First-principles data

* β-Si₃N₄(0001) (6.0 NH₂/nm², 6.0 NH/nm²), surface N atom (bonded to H and Si, and to Si of the adsorbate; donating an H bond to N; level with the adsorbate-free surface's top heavy atom) beside the adsorbed product of the step N-SiH(NMe2)2* + N2H4 → N-SiH(NMe2)(NHNH2)* + HNMe2 (earlier: SiH(NMe2)3 binds at N-H and loses NMe2 as HNMe2), coverage 0.67 per nm²: r²SCAN ΔSCF on r²SCAN+rVV10 geometries (remark: its lab check passed, but had no case like this; the product may have lower forms) core-level N 1s binding energy (from the vacuum level of the adsorbate-free surface, calibrated to one measured line) 401.34 eV, core-level N 1s binding-energy shift (relative to the substrate's own line) 0.92 eV, initial-state part of the N 1s shift (relative to the substrate's own line) 0.47 eV, final-state (screening) part of the N 1s shift (relative to the substrate's own line) 0.45 eV
* zinc-blende InP (space group F-43m), Na on In's site, net spin 0 μB at charge 0 and 1 μB at charge -1: r2SCAN meta-GGA (remark: the spin is unsure; one charge would lose its carrier to a band; from an extrapolated curve; such values missed their lab check) relaxation energy (charge 0, from the geometry of charge -1) 0.34 eV, relaxation energy (charge -1, from the geometry of charge 0) 1.66 eV
* non-crystalline Ga-Zn oxide of metal composition Ga:Zn = 1:2, O atom (bonded to 2 Ga and 1 Zn; 3.61 Å from the defect) at an O vacancy holding one H (charge +1; as H on metal; the missing O was bonded to 1 Ga and 3 Zn; nearest metals Ga at 1.8 Å, Zn at 2.3 Å, Zn at 2.4 Å, Zn at 2.5 Å and Zn at 3.6 Å): r2SCAN meta-GGA (remark: such values missed their lab check; a learned potential made the glass) quadrupole coupling C_Q of ¹⁷O 4.59 MHz, field-gradient asymmetry η 0.83
* OSG (SiCOH) with one methyl group per three Si atoms (modeled as Si₃₀C₁₀O₅₅H₃₀), reaction Si-O + H2S → Si-SH + H-O of one molecule with one Si-O bond, at one 1.63 Å bond picked for a low product, with the attacked Si bonded to 3 O and 1 C, and the leaving O to 2 Si at an angle of 151° to the bond, before the molecule comes: r²SCAN+rVV10 (remark: the glass is a bond-switching model) Bader charge of the attacked Si 3.15 e, Bader charge of the leaving O -1.65 e
* amorphous In-Ga-Zn oxide (In:Ga:Zn = 1:1:4), In atom (with a share of the trapped electrons; neighbours O at 2.17, 2.28, 2.29 and 2.44 Å; H at 2.02 Å; nearest metal In at 2.80 Å; 2.02 Å from the defect) at an O vacancy with one H 3.6 Å away (charge -1; as H on metal; the missing O was bonded to 2 In and 2 Zn; the metals nearest to the vacant site are In at 1.8 Å, In at 2.1 Å, Zn at 2.3 Å, Zn at 2.4 Å and In at 3.5 Å): LAK ΔSCF on r²SCAN geometries (remark: not checked against measurements; a learned potential made the glass; it may ionize in a larger cell; metals trap two of the electrons, and in HSE06 such forms are almost never as stable as charge +1; without the cell's charged background, about 0.2 eV higher per unit of positive charge) core-level In 3d binding-energy shift (relative to its element's mean in the defect-free film) -0.68 eV
* dissociation of adsorbed cyclo[C(CH₂)CHCHCHCH] into adsorbed cyclo[C(CH)CHCHCHCH] and adsorbed H on the Si-terminated (210) surface of HfSi (cell axes ordered b < c < a): rev-vdW-DF2 (remark: this method missed its lab check) activation barrier from the adsorbed reactant 1.11 eV, energy of the transition state relative to the gas-phase reactant -1.38 eV
* a 4-atom Pt cluster on bare rutile TiO2(110), lowest form found, unreacted with the surface: rev-vdW-DF2 (remark: the same calculation in r2SCAN+rVV10 missed its lab check; depends on the slab's thickness) binding energy per atom against isolated adatoms (positive if bound) 1.48 eV, energy to detach one atom as an isolated adatom 2.05 eV, energy per atom relative to the bulk metal 1.90 eV, energy to split into adsorbed clusters of 2 and 2 atoms 3.28 eV
* zircon-type ZrSiO₄, Y_Zr defect, charge +1, spin 1, about C1 symmetry, nucleus: O with 1 Si at 1.67 Å, 1 Zr at 2.20 Å and 1 Y at 2.61 Å, with the most spin: HSE06 hybrid DFT net p spin on the atom (in its PAW sphere) 0.485 electrons
* oxygen interstitial in the subsurface region of θ-CuAl₂(001) (Al-terminated), the most weakly bound atom of an adsorbed layer of 5.5 O atoms/nm² (4 per cell), with the others left on the surface, most stable site 2.15 to 5 Å deep: r²SCAN+rVV10 on rescaled rev-vdW-DF2 geometries (remark: the same calculation in rev-vdW-DF2 missed its lab check on pure metals) energy relative to O on the surface 1.17 eV
* bixbyite diindium trioxide (space group Ia-3, cubic), Se_O defect, net spin 1 μB at charge +5 and 0 μB at charge +4: HISS + one-dimensional multiphonon theory with HSE06 coupling (remark: it has rearranged away from the named sites; one charge is never the lowest (negative U); an unsure charge correction; other routes probably dominate; such values missed their lab check badly, and real capture can be far faster) direct multiphonon capture cross-section at 300 K (electron capture at charge +5) 1.7e-24 cm²
* BiSbTe3 (space group P2/m), Ba on Bi's site, an ordered alloy, with the pure elements as reservoirs: rev-vdW-DF2 with HSE06 band edges (remark: an unsure finite-size correction; not checked against measurements) formation energy with Fermi level in mid gap -2.44 eV, most stable charge with Fermi level in mid gap -1 e
* SiH₃CH₃ on Ni/Si-terminated NiSi(111) with preadsorbed acac (1.9 nm⁻²), 1.54 nm² cell, acac: acetylacetonate: rev-vdW-DF2 C-H bond length within the adsorbate 1.10 Å, C-Si bond length within the adsorbate 1.88 Å, longest Si-H bond length within the adsorbate 1.50 Å
* Si(100) slab with I surface coverage of 8.5 atoms per square nanometre, built from the bare p(2×2) surface with buckled dimers, 1.18 nm² cell: r²SCAN+rVV10 (remark: a rebuilt layer, which a real surface needn't reach; from a provisional projection) mean I-Si ICOHP (added I bonded to 1 Si) -5.30 eV, mean I-Si bond order ICOBI (added I bonded to 1 Si) 0.93
* O on C's site with added H near the interface of nitrided SiO2 on the polar faces of 4H-SiC, 3.3 Å into the 4H-SiC from interface 1, the Si face, (0001), of 4H-SiC against nitrided SiO2: HISS (remark: one site in one model; not checked against measurements) passivation reaction energy (negative if exothermic) exchanging atoms with H2 molecules (Fermi level at mid-gap of 4H-SiC) 0.18 eV
* pristine (-111) facet of m-ZrO₂, C atom (in C12H10Co2O6; bonded to O and Co; one of 5 alike) of reacted dicobalt hexacarbonyl tert-butylacetylene (rearranged), coverage 0.75 per nm²: r²SCAN ΔSCF on r²SCAN+rVV10 geometries (remark: not checked against measurements; other products may be lower) initial-state part of the C 1s shift (relative to C bonded to O and Co in gaseous CCTBA, a mean over 6 such atoms) 0.73 eV
* second intermediate in the aqueous cleavage of the Si-N bond of Si(OSiH3)2(NH2)-NHSiH3 (a cluster model of silicon oxynitride) by HF with HCl, 3 further explicit waters, etchant at 1 mol/L, its parts already together, associative path; at this point: adduct: ωB97M-V/SMD//B3LYP-D4 Si-N Wiberg bond order (bond to the leaving group) 0.56, intrinsic atomic orbital charge on the central Si 1.87 e, intrinsic atomic orbital charge on the leaving N -0.97 e, Si-F Wiberg bond order (new bond) 0.49
* pristine RuAl(110), ordered monolayer of the alcohol C10H5F17O (R-OH → RO* + ½ H2, R = 1H,1H,2H,2H-perfluorodecyl), 3.19 molecules per nm², 2 per cell: rev-vdW-DF2 (remark: not checked against measurements; r2SCAN+rVV10's magnetism here may be an artefact) reaction energy per molecule (from the uncoated surface and the gas, negative if favourable) -1.71 eV, reaction energy per area (from the uncoated surface and the gas, negative if favourable) -5.4 eV/nm², work function of the uncoated surface 4.97 eV
* hydroxylated α-cristobalite SiO₂(101) (single silanols, 4.9 OH/nm²), Mn atom (in HMnO; bonded to O, and to 2 O of the surface) of the adsorbed product of the step O-Mn(EtCp)* + H2O → O-Mn(OH)* + EtCpH (earlier: Mn(EtCp)2 binds at O-H and loses EtCp as EtCpH), coverage 0.61 per nm²: r²SCAN ΔSCF on r²SCAN+rVV10 geometries (remark: its lab check passed, but had no case like this; its calibration, in a metal, may not carry over; the product may have lower forms; less sure, as electrons probably drifted into a level that the hole pulls down; about the mean of a spin-split line; less sure for a transition metal in a compound) core-level Mn 2p3/2 binding energy (from the vacuum level of the adsorbate-free surface, calibrated to one measured line) 647.93 eV
* sinoite (disilicon dinitride oxide), Ni_Si defect, charge -1, spin 3/2, about C1 symmetry, nucleus: Ni with 1 O at 1.78 Å and 3 N at 1.87 to 1.88 Å, part of the defect and with the most spin: r²SCAN on HSE06 geometries net spin on the atom (in its Voronoi cell) 1.948 electrons
* the gas-phase oxidative addition IrH(CO)3 + Si2H6 → IrH(SiH3)2(CO)3: PBE0-D3(BJ)//ωB97X-D3(BJ) (remark: the same calculation in ωB97M-V missed its lab check on activation energies) activation enthalpy at 298 K (from separated reactants, singlet path) 7.2 kJ/mol
* V_In + 3 H near the a-HfO₂/a-In₂O₃ interface, 3.0 Å into the amorphous In2O3 from interface 1: HISS (remark: one site in one model; shallow levels aren't counted; includes a wider rearrangement of the stack) stable charge with the Fermi level at the VBM of amorphous In2O3 6 e, stable charge with the Fermi level at the CBM of amorphous In2O3 0.00 e
* YAG (Y3Al5O12) (space group Ia-3d), Ba on Y's site: HSE06 hybrid DFT (remark: a lower state may be missing; not checked against measurements) emission width at 300 K (electron capture at charge 0) 0.66 eV
* short-circuited MoN(0001)/Zn₀.₆₇Mg₀.₃₃O(0001)/MoN(0001) capacitor with a wurtzite film and Mo-terminated electrodes, 8 cation planes thick, ordered alloy with zigzag chains of the rarer cation, NiAs-type MoN strained to fit the film, single domain: LDA on r²SCAN+rVV10 geometries (remark: the same calculation in r2SCAN+rVV10 missed its lab check; an interface reacted; carriers spilled into the film in r2SCAN+rVV10, so barriers and fields reflect a pinned band edge, not the interface; includes any change in the interface's bonding) change in the electron barrier on polarization switching (pointing away from the electrode minus toward it) 0.37 eV
* reaction Al(CH₃)₃Cl* + NiCl* → Al(CH₃)₂Cl* + Ni(CH₃)Cl* on the Al-terminated Ni₂Al₃(10-11) surface: harmonic transition-state theory on r²SCAN+rVV10//rev-vdW-DF2 (remark: the same calculation in rev-vdW-DF2 missed its lab check on barriers; the barrier may be far too high, as the path may not begin at the reactant's lowest pose; only an estimate, as no saddle converged) log10 of the forward rate constant in s⁻¹ (200 °C, per site at unit coverages) -1.8, log10 of the forward rate constant in s⁻¹ (300 °C, per site at unit coverages) 0.3, log10 of the forward rate constant in s⁻¹ (400 °C, per site at unit coverages) 1.7, log10 of the backward rate constant in s⁻¹ (300 °C, per site at unit coverages) -4.0